{"formula": "Ni2Cu3", "sg": "No. 12", "case": "uniaxial strain ε = -2% along [100]", "xc": "MACE-MPA-0 (machine-learned potential)", "E_strained − E_unstrained [meV/atom]": 3.364, "uniaxial stress (+ tensile, − compressive) [GPa]": -4.745}
{"formula": "MgGeN2 (magnesium germanium nitride)", "sg": "No. 156", "case": "(0001) biaxial strain, ε = +1%", "xc": "PBEsol", "cell length a [angstrom]": 3.241, "c lattice constant [angstrom]": 5.343, "ρ [g cm⁻³]": 4.269, "average distance from each atom to its closest neighbor [angstrom]": 1.883, "shortest Ge–neighbor distance in the first coordination shell [angstrom]": 1.762, "longest Ge–neighbour distance in the first coordination sphere [angstrom]": 2.010, "experiment": "unstrained MgGeN2 (Pna21): density = 4.41 g/cm³ (X-ray density, X-ray powder diffraction)"}
{"formula": "Ga2NP", "sg": "No. 156", "xc": "PBE", "remark": "without LO-TO splitting", "top zone-centre optical mode [cm^-1]": 541}
{"formula": "Hg2AsBr", "sg": "No. 156", "case": "at the lattice parameters of Cd2AsBr", "xc": "PBEsol", "density of states within about 0.2 eV of the Fermi energy [states/eV per atom]": 0.139}
{"formula": "BN (boron nitride)", "case": "2D sheet, ε_biax = +2% in plane", "xc": "PBEsol", "E_strained − E_unstrained [meV/atom]": 22.87, "average in-plane stress (tensile positive) [N/m]": 6.544}
{"formula": "B3NP2", "sg": "No. 44", "case": "(100) biaxial strain, ε = +2%", "xc": "PBEsol", "cell length a [angstrom]": 2.978, "b [angstrom]": 9.192, "c lattice constant [angstrom]": 4.319, "ρ [g cm⁻³]": 3.045, "average distance from each atom to its closest neighbor [angstrom]": 1.732, "shortest N–neighbor distance in the first coordination shell [angstrom]": 1.598}
{"formula": "FeCo2Pd", "sg": "P4/mmm", "xc": "PET-OMat-S (machine-learned potential)", "V/N [Å^3/atom]": 12}
{"formula": "WSSe", "sg": "No. 156", "xc": "rev-vdW-DF2", "elastic constant C13 [GPa]": 30.16, "elastic constant C33 [GPa]": 42.99, "elastic constant C44 [GPa]": 10.49}